Computed values

Task: estimate the r2SCAN on r2SCAN+rVV10 geometries result for a surface Ru atom (bonded to O and 9 Ru, and to In of the adsorbate; 1.2 Å below the adsorbate-free surface's top heavy atom; one of 3 alike) beside reacted InMe3 (split into CH3In (on Ru) and 2 × CH3 (on Ru)) on Ru(0001) with a quarter monolayer of atomic oxygen adsorbed at hcp hollows in a (2×2) arrangement (coverage 0.99 per nm²) (remark: other products may be lower).
Answer: atoms-in-molecules (AIM) charge on Ru in the ground state 0.15 e and Ru Bader charge (core-hole state, incl. hole charge) -0.15 e

Q: What does r2SCAN on r2SCAN+rVV10 geometries give for a surface Ru atom (bonded to H, 6 Al and 4 Ru; level with the adsorbate-free surface's top heavy atom; one of 2 alike) beside reacted HBr (split into Br (on Al and Ru) and H (on Ru)) on bare, unpassivated (110) RuAl (coverage 1.00 per nm²) (remark: other products may be lower)?
A: The atoms-in-molecules (AIM) charge on Ru in the ground state is -1.59 e and the Ru Bader charge (core-hole state, incl. hole charge) is -1.46 e.